{"compound": "monoclinic HfO2", "space_group": "P21/c", "system": "titanium on the hafnium site (Ti_Hf), charge -1, spin 1/2, about C1 symmetry, nucleus: O with 2 Hf at 2.00 to 2.09 Å and 1 Ti at 2.05 Å, 2.05 Å from the atom with the most spin", "method": "r2SCAN on HSE06 geometries", "¹⁷O nuclear quadrupole coupling e²Qq/h [MHz]": 0.82, "integrated spin magnetization in the atom's Voronoi volume [electrons]": 0.017}
{"compound": "α-quartz SiO2", "space_group": "P3221", "system": "phosphorus–carbon complex (P_Si–C_Si), charge 0, spin 1/2, about C1 symmetry, nucleus: O with 1 C at 1.37 Å and 1 Si at 1.63 Å, 1.37 Å from the atom with the most spin", "method": "r2SCAN on HSE06 geometries", "remark": "this charge is never the stable one", "¹⁷O nuclear quadrupole coupling e²Qq/h [MHz]": -9.12, "integrated spin magnetization in the atom's Voronoi volume [electrons]": 0.094}